r²SCAN+rVV10 gives the (1-20) surface of CuS2Br6 in P-1 a γ_surf of 0.2 J m-2.

strained cells' levels (r²SCAN, without spin-orbit coupling) predicts that Nb₂Ni₃Se₈ in Pbam, No. 55 (temperature: 300, bands: hse06, carriers: electrons, doping: 19) has a conduction-band deformation potential of 1.8 eV.

Boltzmann equation in r²SCAN gives CaFe2O4-type BaLa₂O₄ an average phonon broadening relative to mode frequency at 600 K from the BTE with the r2SCAN functional of 13.24 %.

r2SCAN predicts that AcGe₂ in I4₁/amd, No. 141 has a crystallographic density Dx of 7.86 g/cc, an energy relative to competing phases of -16 meV per atom, a cohesive energy of 4.47 eV per atom and a DOS at the Fermi level of 0.39 per eV per atom.

r2SCAN gives the (010) surface plane of YSc₂Sb in Cmcm, No. 63 a γ_surf of 0.9 J m-2.

r2SCAN gives HoRu3C in Pm-3m a median-to-maximum ratio of the plasma frequencies along the three principal axes of 1, a total solar absorptance of a smooth, flat surface of 48 %, a light transmittance τv of a layer of thickness 10 nm under daylight illumination of 23 %, a plasmonic quality factor −ε1/ε2 at 633 nm of 0.00, a reflectance at 633 nm of 43 % and a polarization-dependent reflectance difference (633 nm) of 0 points.

HSE06 with spin-orbit coupling where it matters, over all directions gives Si₂BP in R3m, No. 160 an electron effective mass of 0.29 m0.

r2SCAN gives the (11-23) surface of Mn12Ge5 in R32 a γ_surf of 1.4 J m-2.

linear response in PBEsol predicts that Sc₂SbO in Pmmn, No. 59 (remark: relaxed again into space group P4/nmm) has an electron-phonon coupling constant λ of 0.363.

r²SCAN+U gives Na₄Cu₃FeO₈ in P2/m, No. 10 (remark: the magnetic order is undecided) a largest local moment of 3.18 μ_B, a μ_0M_s of 0.01 T, an abs((N_↑ − N_↓)/(N_↑ + N_↓)) at EF of 52 % and an energy by which FM order is favored over the best competing order of -1 meV per magnetic atom.

r2SCAN gives Cd₂Ge₃O₈ in C2/m, No. 12 a G-modulus of 56 GPa and a tensile modulus of 150 GPa.

r²SCAN+rVV10 with independent particles and HSE06's gap gives Ge₄SeS₃ in P1̄, No. 2 (gap: HSE06, wavelength: 589, thickness: 500) a spread in the absorption edge across light polarizations of 0.66 eV, an absorption coefficient at 589 nm of 1.12 per μm, a photovoltaic efficiency limit for an absorber thickness of 500 nm of 20.6 % and an independent-particle electronic dielectric constant of 10.93.

r²SCAN+rVV10 gives Dy2TeSe2 in Immm a max. AOFM for longitudinal acoustic waves of 91.79 10⁻¹⁵ s³/kg, a Brillouin figure (n⁷p²/ρv)_max of 1920.9 10⁻⁹ m² s/kg, a pressure dependence of the mean index of refraction d⟨n⟩/dP of 35.29 10⁻³ per GPa and a max. stress optical coefficient (SOC) of 25.73 per TPa.

Boltzmann equation in r²SCAN predicts that Hg2GeSiP4 in I-4 has a coherence fraction κC/(κP + κC) at room temperature from r2SCAN BTE calculations of 2.00 %, an anisotropy factor κ_lat(max)/κ_lat(min) at room temperature from the BTE with the r2SCAN meta-GGA of 1.13, a lowest directional κL at room temperature (r2SCAN, phonon BTE) of 2.39 W/m·K, an average phonon broadening relative to mode frequency at room temperature from the BTE with the r2SCAN functional of 1.20 % and an average κL (r2SCAN, 300 K) of 2.6 W/m·K.

r2SCAN predicts that BaPdGe2 in Pmmn has a minimum over directions of the phonon-limited resistivity ρ at room temperature (r2SCAN, with SOC correction if any) of 19.56 uOhm cm.

r2SCAN predicts that HoCrO3 in Pnma has a phonon mean-free-path at a normalised accumulated thermal conductivity of 0.5 at room temperature (Peierls–Boltzmann equation, r²SCAN) of 93.4 nm and a four-phonon contribution to the total scattering rate of heat-carrying phonons at room temperature (BTE, r2SCAN) of 8.2 %.

r²SCAN, from the optical spectrum gives Pd₂Zn in Pnma, No. 62 a conduction-electron plasma energy of 4.63 eV.

r2SCAN predicts that the (001) surface plane of Zr₄Ga₅ in I4/mmm, No. 139 has a γ_surf of 1.6 J m-2.

r²SCAN0, of the electrons alone, at long wavelengths gives Sr3SiO5 in I4/mcm a linear birefringence of 0.000 and a RI of 1.746. As measured, Sr3SiO5 (P4/ncc) has a refractive index of 1.785 (at 589 nm, least principal value).

r2SCAN gives Li₂AuSn in F4̄3m, No. 216 a calculated energy band gap of 0.0 eV.

r2SCAN predicts that Mg₂HgF₆ in P3̄1m, No. 162 has a G-modulus of 28 GPa and a tensile modulus of 76 GPa.

r2SCAN predicts that the (203̄) surface plane of Sc₂Zr₃N₄ in C2/m, No. 12 has a vacuum work function of 2.7 eV.

r²SCAN+rVV10 gives Ba2HgSe3 in Pnma a volume of 31 Å^3/atom.

PBEsol predicts that Ag₂In₂Te₃Se in C2, No. 5 (temperature: 300) (remark: without scattering by electrons) has a lattice thermal conductivity along the most conductive direction at room temperature from the Boltzmann transport equation with PBEsol of 1.99 W/m·K, a directionally averaged isotopically pure lattice thermal conductivity κ_lat at room temperature from the Boltzmann transport equation with the PBEsol functional of 1.93 W/m·K, an a-axis lattice thermal conductivity at room temperature (BTE, PBEsol) of 1.99 W/m·K, a lattice thermal conductivity along the b axis at room temperature from the Boltzmann transport equation with PBEsol of 1.99 W/m·K and a κ_lat,c (300 K, BTE, PBEsol) of 1.84 W/m·K.

Boltzmann equation in r²SCAN, with Ag's mass set to 6.9 predicts that chalcopyrite silver gallium ditelluride (temperature: 300, mass of: Ag, mass: 6.9) has a wave-like tunneling fraction of the lattice thermal conductivity at room temperature from the Boltzmann transport equation in r2SCAN with the mass of one element altered of 1.92 %, a four-phonon contribution to the total scattering rate of heat-carrying phonons at room temperature with one element's mass modified (BTE, r2SCAN) of 23.0 %, a Λ50 at room temperature (phonon BTE, r2SCAN, mass of one element changed) of 55.3 nm, a κL along a at room temperature (BTE, r2SCAN, one element's mass modified) of 4.17 W/m·K, a κL along b at room temperature (r2SCAN, phonon BTE, modified mass for one element) of 4.17 W/m·K and a lattice thermal conductivity along the c axis at room temperature (BTE, r2SCAN, one element's mass modified) of 3.89 W/m·K.

HSE06 predicts that As4O6 in Fd-3m has a heat of formation of -1.2 eV per atom. In the lab, it shows a formation enthalpy of -1313.9 kJ/mol (octahedral, 298 K).

Boltzmann equation in r²SCAN gives AgV2O6 in P-1 a coherence fraction κC/(κP + κC) at room temperature from r2SCAN BTE calculations of 6.44 % and a mean fractional phonon linewidth ⟨Γ/ω⟩ at room temperature from r²SCAN of 2.3 %.

r2SCAN gives Dy₂MgSi₂ in P4/mbm, No. 127 a bulk modulus K of 83 GPa.

r2SCAN gives the (411) surface plane of Ba₄SrBi₃O₁₂ in Im3̄m, No. 229 a γ_surf of 0.8 J m-2.

r2SCAN gives Ce5Hf2O12 in C2/m (remark: the magnetic order is undecided) a magnetic moment of 0.0 μ_B/atom.

r2SCAN gives Sc2InO in P63/mmc a G-modulus of 75 GPa and a tensile modulus of 183 GPa.

r²SCANh gives V₂P₃O₁₀ in P2₁/m, No. 11 a heat of formation of -2.5 eV per atom.